{"compound": "Ti12Ir2CuNi", "space_group": "#202", "method": "DFT-PBEsol", "mean atomic volume [Å³ per atom]": 15}
{"compound": "MgZr3Co2", "space_group": "#123", "method": "PET-OMat-S (machine-learned potential)", "ΔH_f [eV atom⁻¹]": -0.2}
{"compound": "CaPtGa2", "system": "(010) surface slab, about 10 Å thick, with Ba for the outermost Ca", "method": "DFT (LDA)", "calculated bandgap energy [eV]": 0.0}
{"compound": "Rb2MgCdF6", "space_group": "#225", "system": "neutral Rb vacancy, 30-atom cell", "method": "DD-RSH-CAM", "remark": "doubtful: the run may have ended in a false, metastable or unconverged electronic or spin state", "calculated width of the largest electronic gap close to E_F [eV]": 8.714, "calculated energy of the lowest unoccupied state relative to the highest occupied state [eV]": 0.000, "largest single-site spin moment (m_max) [Bohr magnetons]": 0.131}
{"compound": "MgY2F8", "space_group": "#12", "system": "(110)-oriented surface, 11.0 Å film", "method": "DFT-PBEsol", "remark": "doubtful: the cell may not be fully relaxed", "ionization potential [eV]": 7.1}
{"compound": "YAu3", "space_group": "Pmmn", "system": "(001) surface, 5.1 Å film", "method": "DFT-r2SCAN", "remark": "doubtful", "WF [eV]": 4.2}
{"compound": "SrCo4O8", "space_group": "#166", "system": "neutral O vacancy (site 1 of 2), 26-atom cell", "method": "DFT-r2SCAN", "average outward displacement of the defect's nearest neighbors [Å]": 0.026, "max. displacement of host atoms [Å]": 0.067}
{"compound": "CaFe2Si2", "space_group": "#139", "system": "neutral Fe vacancy, 25-atom cell, from the pure elements", "method": "MACE-MPA-0 (machine-learned potential)", "defect formation enthalpy ΔH_f [eV]": 1.2}